Be (P63/mmc, hexagonal) by DFT (PBEsol) -> density of electronic states g(E) within roughly 0.2 eV on either side of the Fermi level 0.068 states/eV per atom
NbMoSi4 (Cmmm) by DFT (PBEsol) -> formation energy per atom -0.57 eV/atom
Ag2 Na3 (P4/mmm, tetragonal), at a pressure of 2 GPa by DFT (PBEsol) -> lattice parameter a 3.630 Å, length of lattice vector c 16.65 Å, ρ 4.308 g/cc, average nearest-neighbour interatomic distance 3.019 Å
Pt1 S2, ultrathin sheet, +4.8% equibiaxial in-plane strain by DFT (PBE) -> elastic strain energy 54.23 meV per atom, mean in-plane 2D stress (positive = tensile) 4.561 N/m